Calculated properties

Q: What does LAK on r2SCAN geometries give for a Zn atom (bonded to 4 O at 1.91 to 2.03 Å) in amorphous InGaZnO4 quenched at 270 K/ps (defect-free, melt-quenched sample 2) (remark: such values missed their lab check; a learned potential made the glass)?
A: The ⁶⁷Zn quadrupole coupling C_Q (eQV_zz/h) is 16.7 MHz.